Formula & Space group & Case & Functional & Remark & Result \\
\hline
monoclinic HfO2 & - & Ba–vacancy defect pair (Ba_{Hf}–V_{O}), charge -3, spin 1/2, on the O site with 3 Hf at a mean 2.08 Å, about C1 symmetry, nucleus: Hf with 6 O at 2.02 to 2.32 Å, 3.25 Å from the atom with the most spin & hybrid DFT (HSE06) & hardly checked against measurements for such a metal; the orbital term is left out, and may be large; the isotropic part lacks core polarization & isotropic hyperfine coupling constant of ¹⁷⁷Hf 10.3 MHz; dipolar ¹⁷⁷Hf hyperfine coupling constant T (A∥ = a_iso + 2T) 4.20 MHz \\
cyclo[C(CH)CCHCHCH](ads) → cyclo[C(CH)CCCHCH](ads) + H(ads) over Al-terminated Ni2Al3 (10-11) & - & - & harmonic transition-state theory on r2SCAN+rVV10//rev-vdW-DF2 & the same calculation in rev-vdW-DF2 missed its lab check on barriers & log₁₀ of the forward rate constant kf (s⁻¹) at 200 °C -0.4; log₁₀ of the forward rate constant kf (s⁻¹) at 300 °C 1.9; log₁₀ of the forward rate constant kf (s⁻¹) at 400 °C 3.6; 300 °C reverse rate constant per site at unit coverages, log10(k/s⁻¹) 1.3 \\
reaction Ir(CH2CHCHCH2)(Cp)* → Ir(CH2CHCHCH2)* + (Cp)* on Ir(111) precovered with 5.6 NH per nm² & - & slab cell with a surface area of 1.61 nm² & harmonic transition-state theory on optB88-vdW//rev-vdW-DF2 & the same calculation in rev-vdW-DF2 missed its lab check on clean surfaces' barriers; the layer has a lower arrangement that the search missed; counts from the reactant's rearranged layer; the top may be too high, as its layer is in a higher form than the reactant's; the search may have missed a lower arrangement of the layer; DFT didn't follow the whole path; may be too fast, as any rise to the separated fragments isn't counted & log10 of the reactive sticking coefficient at 300 °C, neglecting site blocking by the layer -16.1 \\
homogeneous gas reaction Pt(CH3)2(CO)2 + Cl → Pt(CH2)(CH3)(CO)2 + HCl (abstraction by Cl) & - & - & transition-state theory with Eckart tunneling on PW6B95-D3(BJ)//ωB97X-D3(BJ) & not checked against measurements; overstated, as the saddle lies below the reactants & log10 rate constant (cm3 molecule-1 s-1, 100 °C, high-P limit) -9.4; log10 rate constant (cm3 molecule-1 s-1, 200 °C, high-P limit) -9.4; log10 rate constant (cm3 molecule-1 s-1, 300 °C, high-P limit) -9.4; log10 rate constant (cm3 molecule-1 s-1, 400 °C, high-P limit) -9.5 \\
amorphous SiO2 with 4.1 OH per nm² & - & reaction O-H* + Si2Cl6 → O-SiCl3* + SiHCl3 (first ligand exchange; SiCl3 = trichlorosilyl), 1.45 nm² cell & HSE06-D3(BJ)//r2SCAN+rVV10 with a CCSD(T) cluster correction & not checked against measurements; one patch of a glass that a learned potential made & reactant adsorption energy (negative if bound) -0.88 eV; ΔE from infinitely separated reactants to infinitely separated products -1.63 eV; pre-desorption reaction energy E_rxn (vs. separated reactants) -2.37 eV; gaseous product desorption energy 0.75 eV \\
first intermediate of Si-N bond cleavage by H2PO4⁻ in the silicon nitride cluster model Si(NHSiH3)2(NH2)-NH2 in aqueous solution & - & 3 further explicit waters, etchant at 1 mol/L, associative path; at this point: adduct & B3LYP-D4/C-PCM & - & internuclear distance of the scissile Si–N bond to the leaving group 1.754 Å; new-bond length d(Si–O) 1.783 Å; angle θ between the newly formed bond and the bond to the leaving group (LG) 94 degrees \\
α-Al2O3 & R-3c & Ga on Al's site next to Ga on Al's site, charge +1, spin 1/2, about C1 symmetry, nucleus: Ga with 5 O at 1.84 to 2.04 Å, part of the defect, 2.39 Å from the atom with the most spin & hybrid DFT (HSE06) & - & ⁶⁹Ga nuclear quadrupole coupling eQV_zz/h 23.6 MHz; asymmetry of the EFG tensor 0.20; site spin magnetisation (Voronoi-cell integration) 0.000 electrons; l = 0 projected spin population in the atom's PAW sphere -0.003 electrons; p-orbital spin population in the atom's PAW sphere -0.004 electrons; Nd↑ − Nd↓ in the atom's PAW sphere 0.006 electrons \\
Cr at the Σ13 (510) symmetric tilt grain boundary about [001] in bcc Mo & - & area per solute atom of 0.76 nm² & DFT (r2SCAN) & not checked against measurements & solute energy at the most stable free-surface site on either side of the fracture, relative to substitutional solution in bulk Mo (negative = segregates) -1.08 eV \\